compound; theory; remark; reaction energy for separately adsorbed reactants and products [eV]
dissociation of adsorbed Al(CH3)2F into Al(CH3)2* and F* on Al-terminated Ni2Al3(10-11); rev-vdW-DF2; this method puts whole depositions too far uphill; 0.14